Simulation summary

* Hg3S2Se [Cmc2_1, orthorhombic]: Stillinger-Weber (force field) (remark: without LO-TO splitting) top optical phonon 347 cm⁻¹
* In6Te3Se2S [P1, triclinic]: r²SCAN (remark: doubtful: it includes the strain energy of another functional's geometry) energy of mixing from In2TeSe and In2TeS in the Cm structure -0.316 meV/atom
* HfAg2Au [I4/mmm, tetragonal]: WC energy of formation -0.2 eV per atom
* V3W2Al [P4/mmm, tetragonal]: LDA+SOC density of states within about 0.2 eV of the Fermi level 0.787 states/eV per atom